At the RPBE level, Al diffusing along the (10-12)[1-210] STGB of hcp Ru (remark: the same calculation in r2SCAN missed its lab check) shows a segregation energy referenced to the solute's lowest-energy site in bulk Ru (negative values favor segregation) of -0.54 eV.